Within HSE06+D3, C3H5AuIN (space group P21/m, no. 11) is found to have a calculated band gap Eg of 4.31 eV.
Ti2CoIrGe2 (space group Pmc21, no. 26) was studied in PBEsol, where its bulk modulus B equals 194 GPa.